When Mg2MnPCl3 [P3m1] is calculated with r2SCAN+rVV10, the maximum local magnetic moment is 3.59 Bohr magnetons, the μ_0M_s is 0.00 T and the lowest energy among non-FM spin configurations, referenced to FM is -340 meV per magnetic atom.